YTi2Ru3 (P4/mmm); PBEsol+DMFT; theoretical band gap: 0.0 eV
TlAlPAs (R3m); r²SCAN; theoretical band gap: 0.4 eV
RbScTe2 (P-3m1); TASK; theoretical band gap: 1.7 eV
Zr2MoN (Immm); HISS; theoretical band gap: 0.0 eV
RbCuO (I4/mmm); HSE; theoretical band gap: 2.7 eV
ZnS (zinc sulfide) (P63mc), ε_[1-100] = +1%, uniaxial; CAM-B3LYP; theoretical band gap: 6.0 eV; vs measured: unstrained ZnS (phase not stated): band gap = 3.67 eV (bulk)
Ca8Pd3Au (P422); HSE; theoretical band gap: 0.0 eV
FeAl2 (Fddd); B3PW91; theoretical band gap: 1.2 eV
IrRh2Zn (Cmmm); HSE; theoretical band gap: 0.0 eV
In2Ga5As6Sb (R3m); r²SCAN; theoretical band gap: 0.0 eV
FrNa2TaO4 (I-42m); HSE; theoretical band gap: 4.8 eV
spinel CdIn2O4 (Fd-3m), -2.4% biaxial strain in the (111) plane; DD-RSH-CAM; theoretical band gap: 3.8 eV
Cs2Pb2O3 (I213); DSH+SOC; theoretical band gap: 2.6 eV
AgZnSbO4 (I-4); GGA-PBEsol (remark: doubtful: two programs disagree under PBEsol); theoretical band gap: 0.3 eV
CuCl3 (C2/m), ε_[001] = -2.4%, uniaxial; EV93; theoretical band gap: 0.6 eV
In5Al2P4As3 (R3m); HSE; theoretical band gap: 1.3 eV